DFT results

Formula, Symmetry, Functional, Result
Au₂RbK₅Br₄, C2, DFT-PBEsol, shear modulus (Hill average) 6.96 GPa; Young's modulus (Hill average) 17.91 GPa; highest zone-centre vibration of the computed cell 133.2 cm⁻¹; energy of mixing from Rb3AuBr2 and K3AuBr2 in the Immm structure 1.554 meV/atom; Poisson's ratio (Hill average) 0.287; longitudinal speed of sound in a polycrystal 2.480 km/s
Hg₃ZnCd₂S₅Te, P1, PET-OMat-S (machine-learned potential), shear modulus (Hill average) 17.33 GPa; Young's modulus (Hill average) 46.57 GPa; highest zone-centre vibration of the computed cell 282.4 cm⁻¹; energy of mixing from Cd2Zn4S5Te and Cd2Hg4S5Te in the P3 structure -0.143 meV/atom; Poisson's ratio (Hill average) 0.344; longitudinal speed of sound in a polycrystal 3.463 km/s
Hg₂Fr₈AsP₃, Pm, PET-MAD-S 1.6 (machine-learned potential), shear modulus (Hill average) 6.61 GPa; Young's modulus (Hill average) 17.45 GPa; highest zone-centre vibration of the computed cell 335.6 cm⁻¹; energy of mixing from Fr4HgP2 and Fr4HgAs2 in the R-3m structure -0.452 meV/atom; Poisson's ratio (Hill average) 0.320; longitudinal speed of sound in a polycrystal 2.025 km/s
AlZrMg, P6̄2m, PET-OMat-S (machine-learned potential), shear modulus (Hill average) 54.25 GPa; Young's modulus (Hill average) 133.1 GPa; elastic constant C11 149.0 GPa; elastic constant C12 37.53 GPa; elastic constant C13 61.23 GPa; elastic constant C33 112.7 GPa
Ba2TeH2, I4/mmm, hybrid DFT (HSE06), shear modulus (Hill average) 17.98 GPa; Young's modulus (Hill average) 45.40 GPa; elastic constant C11 71.58 GPa; elastic constant C12 12.42 GPa; elastic constant C13 19.52 GPa; elastic constant C33 45.14 GPa
Ca₆SiGeO₂, Fm3̄m, DFT (LDA), shear modulus (Hill average) 57.86 GPa; Young's modulus (Hill average) 136.8 GPa; highest zone-centre vibration of the computed cell 411.2 cm⁻¹; Poisson's ratio (Hill average) 0.182; longitudinal speed of sound in a polycrystal 6.841 km/s; transverse speed of sound in a polycrystal 4.266 km/s
Mo₈CP₃, P422, PET-OMat-S (machine-learned potential), shear modulus (Hill average) 63.18 GPa; Young's modulus (Hill average) 174.1 GPa; highest zone-centre vibration of the computed cell 428.9 cm⁻¹; energy of mixing from Mo2P and Mo2C in the I4/mcm structure 52.95 meV/atom; Poisson's ratio (Hill average) 0.377; longitudinal speed of sound in a polycrystal 6.037 km/s
Cs₂AsF₅, I4mm, SevenNet-0+D3(BJ) (machine-learned potential), shear modulus (Hill average) 5.75 GPa; Young's modulus (Hill average) 15.25 GPa; elastic constant C11 23.55 GPa; elastic constant C12 8.68 GPa; elastic constant C13 10.72 GPa; elastic constant C33 24.59 GPa
Al₃BAs₄, Cm, GFN1-xTB (tight binding), shear modulus (Hill average) 25.33 GPa; Young's modulus (Hill average) 68.76 GPa; Poisson's ratio (Hill average) 0.357; Vickers hardness (empirical estimate) 3.825 GPa; longitudinal speed of sound in a polycrystal 5.210 km/s; transverse speed of sound in a polycrystal 2.455 km/s
Ga2Mg5Bi, I4/mmm, PET-MAD-S 1.6 (machine-learned potential), shear modulus (Hill average) 23.93 GPa; Young's modulus (Hill average) 61.85 GPa; highest zone-centre vibration of the computed cell 283.8 cm⁻¹; energy of mixing from GaBi3 and GaMg3 in the Pm-3m structure -35.58 meV/atom; Poisson's ratio (Hill average) 0.292; longitudinal speed of sound in a polycrystal 4.237 km/s
Bi₂Ba₉AsO₃, P3̄m1, MACE-MPA-0 (machine-learned potential), shear modulus (Hill average) 10.42 GPa; Young's modulus (Hill average) 27.91 GPa; highest zone-centre vibration of the computed cell 202.6 cm⁻¹; energy of mixing from Ba3BiO and Ba3AsO in the Pm-3m structure 0.421 meV/atom; Poisson's ratio (Hill average) 0.339; longitudinal speed of sound in a polycrystal 2.714 km/s
NiPdFeMn, P3m1, MACE-MPA-0 (machine-learned potential), shear modulus (Hill average) 53.43 GPa; Young's modulus (Hill average) 138.8 GPa; elastic constant C11 169.0 GPa; elastic constant C12 87.55 GPa; elastic constant C13 61.49 GPa; elastic constant C33 296.8 GPa